DFT results

Within PBEsol, SrCdF4 (space group R-3m, #166) (P = 12 GPa) is found to have a lowest zone-centre optic mode frequency (negative when imaginary) of 85.75 cm⁻¹, an average high-frequency dielectric constant of 2.595, a long-wavelength refractive index n∞ averaged over polarisation directions of 1.611 and a ne − no of -0.009.
Within LDA, In3Al5As8 (space group P3m1) (remark: doubtful: it includes the strain energy of another functional's geometry) is found to have an enthalpy of formation of -0.4 eV/atom.
GaScO3 (space group C2/m, #12) (constrained to the GaAlO3 lattice) was studied in PBE, where its average nearest-neighbor distance equals 1.835 angstrom and its mean distance d_avg of the 6 nearest atoms from the Sc site equals 2.030 angstrom.
Ga2PSb (space group P-4m2, #115) was studied in PET-MAD-S 1.6 (machine-learned potential) (remark: without LO-TO splitting), where its ω_max(Γ) equals 325 cm⁻¹.
Within LDA, NaInClI (space group R3m, #160) (P = 2 GPa) is found to have an atomic volume of 28 Å3/atom.
Within LDA, a sheet of CrGaBr6 is found to have a largest on-site spin moment of 3.138 Bohr magnetons.
Co2ZrSi6 (space group I4/mmm, #139) was studied in PBE, where its enthalpy of formation equals -0.4 eV/atom.
TiSiC2 (space group P3m1) (+1.5% uniaxial strain along [1-100]) was studied in PBE, where its strain energy equals 2.149 meV per atom and its uniaxial stress σ (positive in tension) equals 4.207 GPa.
Within LDA, Ge3Si5 (space group P3m1, #156) ((0001) in-plane biaxial strain of -3%, no out-of-plane cell relaxation) (remark: doubtful: the gap is so narrow that the bands may be crossed or inverted) is found to have a calculated band gap Eg of 0.1 eV.
Within PET-OMAD-S+D3(BJ) (machine-learned potential), Zn6SeTe5 (space group P3m1) is found to have an atomic volume of 26 Å3/atom.
Within PBEsol, Sc2InAlN4 (space group P4/mmm, #123) is found to have an enthalpy of formation of -1.2 eV/atom.
Within PBEsol, ZrCuSiAs (space group P4/nmm) (-2% biaxial strain in the (001) plane) is found to have a DOS near EF (about ±0.2 eV) of 0.187 states/eV per atom, a strain energy of 11.03 meV per atom and an average in-plane stress (σxx + σyy)/2 (tensile > 0) of -5.597 GPa.
TaTi2VO8 (space group Cm, #8) was studied in r2SCAN, where its mean distance d_avg of the 6 nearest atoms from the Ta site equals 1.991 angstrom.
Within PBEsol, TaNbC2 (space group R-3m) (+2% uniaxial strain along [11-20]) is found to have a calculated band gap Eg of 0.0 eV.
CsCl-type rubidium bromide (space group Pm-3m, #221) was studied in revPBE+D3(BJ), where its energy relative to the rock-salt phase equals 3.08 meV per atom.
Nb2CN (space group P4/mmm) (-0.5% biaxial strain in the (001) plane) was studied in optB88-vdW, where its DOS near EF (about ±0.2 eV) equals 0.440 states/eV per atom and its avg. Fermi velocity vF equals 7.723 10⁵ m/s.